Simulation summary

[SevenNet-0 (machine-learned potential)] Na2HgSnSeS3 (space group P1): energy of formation = -0.7 eV/atom
[hybrid DFT (HSE06)] ScRh2Ag (space group P4/mmm): energy of formation = -0.5 eV/atom
[DFT (PBEsol)] ZnAgRbSe₂ (space group Cmme): energy of formation = -0.7 eV/atom
[DFT (PBEsol)] AuNb₂C (space group P6₃/mmc): energy of formation = -0.5 eV/atom
[r2SCAN+rVV10] IrSiS (space group P2₁/c): energy of formation = -0.8 eV/atom
[BEEF-vdW] Y2ScZn3 (space group P4/mmm): energy of formation = -0.4 eV/atom
[hybrid DFT (HSE06)] AlGaPt₂Sr (space group I-4m2): energy of formation = -1.0 eV/atom
[r2SCAN+D3(BJ)] ordered HfTe₀.₇₅Se₀.₂₅ (space group I4mm): energy of formation = -0.9 eV/atom
[hybrid DFT (HSE06)] Ga₇Sb₅As₂ (space group R3m): energy of formation = -0.3 eV/atom
[PET-MAD-S 1.6 (machine-learned potential)] Cu₄AgLi₅ (space group Cmmm): energy of formation = 0.0 eV/atom
[PET-MAD-S 1.6 (machine-learned potential)] In4As3Sb (space group R3m): energy of formation = -0.3 eV/atom
[DFT (PBEsol)] CoFeNbSi (space group F-43m): energy of formation = -0.5 eV/atom
[DFT (LDA)] SnLi₂GeS₄ (space group I-42m) (remark: doubtful: it includes the strain energy of another functional's geometry): energy of formation = -0.9 eV/atom
[MACE-MPA-0 (machine-learned potential)] K2LiBi (space group Cmcm): energy of formation = -0.4 eV/atom
[hybrid DFT (HSE06)] Cu₃MgB (space group Pm-3m) (remark: doubtful: it includes the strain energy of another functional's geometry): energy of formation = 0.1 eV/atom
[hybrid DFT (HSE06)] TlRb₂PO₄ (space group I-42m): energy of formation = -1.9 eV/atom
[DFT (LDA)] Ga₂In₂N₃As (space group Cm) (remark: doubtful: it includes the strain energy of another functional's geometry): energy of formation = -0.2 eV/atom
[DFT (r2SCAN)] ZrRb₂F₄Cl₂ (space group C2/m): energy of formation = -3.2 eV/atom
[r2SCAN+D3(BJ)] AgAsCO (space group P2₁/m): energy of formation = 0.0 eV/atom
[hybrid DFT (HSE06)] Al₂Cu₃Ag (space group P3m1) (remark: doubtful: it includes the strain energy of another functional's geometry): energy of formation = 0.0 eV/atom
[DFT (r2SCAN)] NbSc₂SiO₇ (space group Cm): energy of formation = -3.2 eV/atom
[WC] ScSrAs (space group P4/nmm) (remark: doubtful: it relaxed to a cell whose proportions differ from the given one's by over 8%): energy of formation = -1.0 eV/atom
[SevenNet-0 (machine-learned potential)] ZnPtRhY (space group F-43m): energy of formation = -0.8 eV/atom
[MACE-MPA-0 (machine-learned potential)] GaInB₂N₃Sb (space group Cm): energy of formation = -0.4 eV/atom